Computed values

Calculations on a cadmium-on-gallium substitution (CdGa) in beta-Ga<sub>2</sub>O<sub>3</sub> (Ga site, CN = 6 (O), d<sub>avg</sub> = 2.00 Å, M = 2 μB (q = +1), 1 μB (q = 0)) with DD-r2SCAN (remark: such values missed their lab check) yield a Franck–Condon shift d<sub>FC</sub> in charge state +1, from the geometry of charge state 0 of 0.91 eV, a S<sub>HR</sub> in charge state +1, from the geometry of charge state 0 of 26, a ħω_eff, charge state q = +1, along the +1/0 configuration coordinate of 28 meV, a Franck–Condon shift d<sub>FC</sub> in charge state 0, from the geometry of charge state +1 of 1.30 eV, a S<sub>HR</sub> in charge state 0, from the geometry of charge state +1 of 32 and a ħω_eff, charge state q = 0, along the +1/0 configuration coordinate of 35 meV.